PbWF6 (space group P312) by r2SCAN (remark: doubtful: differences from other cells or methods may come from unequal k-meshes, smearings or other settings; without LO-TO splitting) -> highest-frequency Γ mode without LO–TO splitting 565 cm⁻¹
Ba2SeH2 (space group I4/mmm) by WC (remark: without LO-TO splitting) -> highest-frequency Γ mode without LO–TO splitting 859 cm⁻¹
SnC2O4 (space group C2/c) by rVV10 (remark: without LO-TO splitting) -> highest-frequency Γ mode without LO–TO splitting 1550 cm⁻¹
L12 TiCo3 (space group Pm-3m), +1.5% biaxial strain in the (001) plane, other dimensions held by MEAM (force field) (remark: without LO-TO splitting) -> highest-frequency Γ mode without LO–TO splitting 266 cm⁻¹
Na2MgSiTe4 (space group I-42m) by PBEsol (remark: without LO-TO splitting) -> highest-frequency Γ mode without LO–TO splitting 342 cm⁻¹
Hg4Se3Te (space group R3m) by Stillinger-Weber (force field) (remark: without LO-TO splitting) -> highest-frequency Γ mode without LO–TO splitting 212 cm⁻¹
Cd4ZnS4Te (space group Imm2) by PET-MAD-S 1.6 (machine-learned potential) (remark: without LO-TO splitting) -> highest-frequency Γ mode without LO–TO splitting 288 cm⁻¹
Zr4Hf4SiGe3 (space group I4mm), on the lattice of Zr4Ti4SiGe3 by PET-MAD-S 1.6 (machine-learned potential) (remark: without LO-TO splitting) -> highest-frequency Γ mode without LO–TO splitting 346 cm⁻¹